the gas-phase dissociative electron attachment e⁻ + AsMe2(SiMe3) → AsMe(SiMe3) + CH3⁻ by r2SCAN-D4//ωB97X-D3(BJ) (remark: not checked against measurements) → thermochemical threshold E$_{th}$(0 K) 2.58 eV
gas-phase ion-pair formation e⁻ + BMe2(CH2Ph) → BMe(CH2Ph)⁺ (rearranged) + CH3⁻ + e⁻ by CCSD(T)//ωB97X-D3(BJ) (remark: not checked against measurements) → thermochemical threshold E$_{th}$(0 K) 10.07 eV
gas-phase DI channel e⁻ + WF$_5$(OH) → 2e⁻ + WF$_4$(OH)⁺ + F by CCSD(T)//ωB97X-D3(BJ) (remark: not checked against measurements) → thermochemical threshold E$_{th}$(0 K) 13.34 eV
the gas-phase dissociative electron attachment e⁻ + BPhCl2 → BPhCl + Cl⁻ by CCSD(T)//ωB97X-D3(BJ) (remark: not checked against measurements) → thermochemical threshold E$_{th}$(0 K) 1.69 eV
gas-phase dissociative electron attachment e⁻ + WO2(NEt2)2 → WO(NEt2)2⁻ + O by B2GP-PLYP-D3(BJ)//ωB97X-D3(BJ) (remark: not checked against measurements) → thermochemical threshold E$_{th}$(0 K) 7.16 eV
gas-phase dissociative electron attachment e⁻ + La(NH2)(OiPr)2 → La(OiPr)2 + NH2⁻ by B2GP-PLYP-D3(BJ)//ωB97X-D3(BJ) (remark: not checked against measurements) → thermochemical threshold E$_{th}$(0 K) 3.13 eV
Cl⁺ + LaCl$_2$(py) + 2 e⁻ channel of gas-phase electron-impact ionization of LaCl$_3$(py), py: pyridine by PBE0-D3(BJ)//ωB97X-D3(BJ) (remark: not checked against measurements) → thermochemical threshold E$_{th}$(0 K) 17.98 eV
gas-phase ion-pair formation e⁻ + GaH2(hmds) → GaH(hmds)⁺ + H⁻ + e⁻, hmds: bis(trimethylsilyl)amido by r2SCAN-D4//ωB97X-D3(BJ) (remark: not checked against measurements) → thermochemical threshold E$_{th}$(0 K) 8.46 eV
gas-phase dissociative electron attachment e⁻ + GaCl3(NHMe2) → GaCl2(NHMe2) + Cl⁻ by CCSD(T)//ωB97X-D3(BJ) (remark: not checked against measurements) → thermochemical threshold E$_{th}$(0 K) 1.07 eV
dissociative electron ionisation of an isolated YCl$_2$(NiPr$_2$) molecule into YCl$_2$⁺, neutral NiPr$_2$ and 2 outgoing electrons by r2SCAN-D4//ωB97X-D3(BJ) (remark: not checked against measurements) → thermochemical threshold E$_{th}$(0 K) 10.26 eV
gas-phase dissociative electron attachment e⁻ + BMe3(thf) → BMe2(thf) + CH3⁻, thf: tetrahydrofuran by r2SCAN-D4//ωB97X-D3(BJ) (remark: not checked against measurements) → thermochemical threshold E$_{th}$(0 K) 3.98 eV
gas-phase dissociative electron attachment e⁻ + Hf(OMe)4(PMe3) → Hf(OMe)4⁻ + PMe3 by PBE0-D3(BJ)//ωB97X-D3(BJ) (remark: not checked against measurements) → thermochemical threshold E$_{th}$(0 K) 1.23 eV
the gas-phase dissociative electron attachment e⁻ + VCl3(NiPr2) → VCl2(NiPr2)⁻ + Cl by r2SCAN-D4//ωB97X-D3(BJ) (remark: not checked against measurements) → thermochemical threshold E$_{th}$(0 K) 2.19 eV